Calculated properties

| formula | symmetry | case | theory | remark | result |
|---|---|---|---|---|---|
| polar orthorhombic (Pca21) ZrO₂ with Sc on 12.5% of the cation sites and compensating vacancies on 3.12% of the O sites | - | (111) thin film, in-plane biaxial strain 0%, one Zr₂₈Sc₄O₆₂ quasirandom supercell, homogeneous ferroelectric switching with the path passing through the tetragonal polymorph | r²SCAN+rVV10 | the polar phase is strongly distorted | mean anion displacement relative to the cations 0.435 Å; average effective charge carried by an anion during switching -1.98 e |
| a-In-Ga-O (cation ratio In:Ga = 2:1) | - | O atom (bonded to 3 In and 1 Ga; 3.20 Å from the defect) at an O vacancy (charge 0; the missing O was bonded to 2 In and 1 Ga; nearest metals Ga at 1.6 Å, In at 1.9 Å, In at 2.6 Å, Ga at 3.1 Å and In at 3.6 Å) | r2SCAN meta-GGA | not checked against measurements; a learned potential made the glass; with the core hole its sign may differ | initial-state contribution to the O 1s binding energy shift from the average over O atoms in the defect-free film -0.18 eV; O 1s binding energy shift without final-state effects, relative to the same atom in the absence of the defect -0.10 eV |
| surface reaction MoF₅_ad → MoF₄_ad + F_ad on Si-terminated MoSi₂(112) (tetragonal phase) in the presence of 19.4 coadsorbed Mo per nm² | - | slab cell with a surface area of 1.24 nm² | RPBE//rev-vdW-DF2 | the surface itself rearranges; an adsorbed state may be short-lived; it may split as it lands; the barrier may be far too high, as the top wasn't joined to the reactant; no saddle, as the path falls straight to the products; further bonds break past the saddle | maximum energy along the proposed reaction path, relative to the adsorbed reactant 0.70 eV |
| baddeleyite-type hafnium dioxide | - | aluminum–tungsten defect pair (Al_Hf–W_Hf), charge 0, spin 1/2, about C1 symmetry, nucleus: Hf with 7 O at 2.02 to 2.24 Å, 3.38 Å from the atom with the most spin | DD-PBE0 on HSE06 geometries | - | Voronoi spin population of the atom 0.006 electrons |
| ordered Mg₀.₅Zn₀.₅Se | P4̄m2 | tungsten incorporated on the magnesium sublattice (W_Mg), ordered alloy, under the most favorable growth conditions for the defect, Δμ_W = 0 eV and Δμ_Mg = -2.03 eV relative to the elemental phases | r²SCAN+rVV10 with HSE06 band edges | the defect may not keep this charge in a larger cell; an unsure finite-size correction; not checked against measurements | formation energy (charge +4, Fermi level at VBM) 0.51 eV |
| gas-phase ion-pair formation e⁻ + NiMe2(cod) → NiMe2⁻ + cod⁺ + e⁻ | - | cod: 1,5-cyclooctadiene | ωB97M-V//ωB97X-D3(BJ) | not checked against measurements | thermochemical threshold at 0 K 8.34 eV |
| zinc-blende ZnS | - | silver–sodium defect pair (Ag_Zn–Na_Zn), ground-state structure at each charge state q | DD-r²SCAN | the pair may not be bound; not checked against measurements | relaxation volume of the defect with charge -2, electron chemical potential at the VBM 19.5 Å³; defect relaxation volume in charge state -2 at EF = E_CBM -0.2 Å³; lower bound over defect orientations of the formation energy change per unit tensile biaxial strain in the (001) plane, charge -2, Fermi level at VBM -86 meV/%; maximum dE_f/dε over defect orientations for biaxial tensile strain in the (001) plane, q = -2, EF at the VBM -62 meV/%; strain derivative of the defect formation energy for uniaxial stress along [110] (tensile strain positive), charge state -2, EF at the VBM, minimum over defect orientations -45 meV/%; max ∂E_form/∂ε for [110] uniaxial stress, tension positive, maximum taken over orientations, charge state q = -2, εF = VBM -22 meV/% |
| Zn monomer at a close-packed step on W(110) | - | - | r²SCAN+rVV10 | the slab's magnetism may be an artefact | d(W)_min at the bottom of the step 2.57 Å; net Bader charge at the bottom of the step -0.07 e; absolute Hirshfeld spin moment at the foot of the step 0.00 Bohr magnetons |